Calculated properties

At the rSCAN level, Tl2MnSiTe4 (I-42m, tetragonal) shows a net moment of 0.0 μB/atom.

At the HSE06 hybrid DFT level, InGa3Al2As2Sb4 (P1) shows a longest distance from Ga to its first shell of neighbours of 2.682 Å.

At the WC level, Zn2Hg2SSe3 (R3m) (remark: doubtful: it includes the strain energy of another functional's geometry) shows an energy of formation of -0.4 eV/atom.

According to SevenNet-0 (machine-learned potential), GeSi3C3 (R3m, rhombohedral) has a volume of 12 Å³/atom.

At the DFT (PBEsol) level, In3GaTe2S2 (F222, orthorhombic) (remark: without LO-TO splitting) shows a top optical phonon of 300 cm-1.

According to rev-vdW-DF2, a 2D slab of arsenic triselenide has an electron affinity of 4.6 eV.

At the r2SCAN meta-GGA level, YGa3 (Pm-3m, cubic) ((001) plane strained biaxially by -3%) shows a density of states within about 0.2 eV of the Fermi level of 0.402 states/eV per atom, an energy relative to the unstrained cell of 21.01 meV/atom and a mean in-plane stress, positive in tension of -5.811 GPa.

According to HLE17, SrSnS3 (Cmcm) has a calculated band gap of 0.5 eV.

According to HSE06 hybrid DFT, Na2AuGaF6 (C2/m) (+1% biaxial strain in the (100) plane, other dimensions held) has a calculated band gap of 4.5 eV.

According to WC, ordered CuGa0.2Al0.8 (P4/mmm, tetragonal) (remark: doubtful) has a density of states within about 0.2 eV of the Fermi level of 0.241 states/eV per atom.

At the r2SCAN meta-GGA level, PdAu6In (I4/mmm, tetragonal) shows an energy of formation of -0.2 eV/atom.

According to TM, ScFeSb (P63mc, hexagonal) has a net moment of 0.6 μB/atom.

At the OFR2 level, CdScPdNi (P-43m, cubic) shows a density of states within about 0.4 eV of the Fermi level of 0.567 states/eV per atom.

According to r2SCAN meta-GGA, Ti3CoPt2Si3 (P3m1, trigonal) ((0001) plane strained biaxially by -1%) has a strain normal to the (0001) plane of 1.071 %.

At the DFT (PBEsol) level, TaWCo3Ni3 (Amm2, orthorhombic) shows a bulk modulus of 279 GPa.

According to BLYP, ScNiCr2O6 (R3, rhombohedral) (remark: not the ground state) has a net moment of 0.6 μB/atom.

According to DFT (PBEsol), SrCaZrVO6 (F-43m) has an energy of formation of -3.0 eV/atom.

At the HSE06 hybrid DFT level, Ag2ZnSiSe2Te2 (C2, monoclinic) shows a volume of 27 Å³/atom.

At the DFT (PBEsol) level, NiAg8 (I4/mmm) (+2.25% shear strain between [001] and [100]) shows an energy relative to the unstrained cell of 1.625 meV/atom and a shear stress of 1.399 GPa.

At the LAK level, Sc2SbS (R-3m, rhombohedral) shows a density of states within about 0.2 eV of the Fermi level of 0.453 states/eV per atom and a mean Fermi velocity of 4.864 10⁵ m/s.

At the r2SCAN meta-GGA level, Hg2PoTe (P4/mmm, tetragonal) (+3% [110] uniaxial strain) (remark: without LO-TO splitting) shows a top optical phonon of 112 cm-1.

At the SevenNet-l3i5 (machine-learned potential) level, bismuth nickelate (Imma, orthorhombic) (remark: doubtful: it relaxed to a cell whose proportions differ from the given one's by over 8%) shows a lowest optical phonon at the zone centre (negative if imaginary) of -129.3 cm⁻¹.

According to GFN1-xTB (tight binding), epsilon-dititanium nitride (P42/mnm, tetragonal) ((100) plane strained biaxially by -2.4%) has an energy relative to the unstrained cell of -85.08 meV/atom and a mean in-plane stress, positive in tension of 1.663 GPa.

According to r2SCAN+rVV10, Nb2Sn3Pb (Fdd2, orthorhombic) has a density of states within about 0.4 eV of the Fermi level of 0.505 states/eV per atom.

According to r2SCAN+rVV10, FeNb2O6 (P42/mnm) has an energy of formation of -2.6 eV/atom.

At the PET-OMAD-S (machine-learned potential) level, La3LuBiSb3 (Amm2, orthorhombic) ((001) plane strained biaxially by +1.5%) (remark: doubtful: it relaxed to a cell whose proportions differ from the given one's by over 8%) shows a volume of 33 Å³/atom.

At the r2SCAN+D3(BJ) level, Li2TiBr6 (P-31m) shows an energy of formation of -1.7 eV/atom.

According to HSE06+D3(BJ), C9H6FeO8 (P-1) (at 1 GPa) has a lowest optical phonon at the zone centre (negative if imaginary) of 41.94 cm⁻¹.

According to EAM (force field), Ti6MoCu (Pmmm, orthorhombic) (remark: doubtful: it relaxed to a cell whose proportions differ from the given one's by over 8%) has a volume of 17 Å³/atom.

At the HSE06 hybrid DFT level, Rb2Sc2Bi2Se (I4/mmm, tetragonal) (remark: doubtful: it includes the strain energy of another functional's geometry) shows an energy of formation of -1.0 eV/atom.

According to DFT-LDA, CoNiCu (P3m1, trigonal) (at 8 GPa) has an orbital moment of the most magnetic element of 0.065 μB.

According to r2SCAN meta-GGA, HfZr4C4O (I4/mmm) has a density of states within about 0.2 eV of the Fermi level of 0.175 states/eV per atom.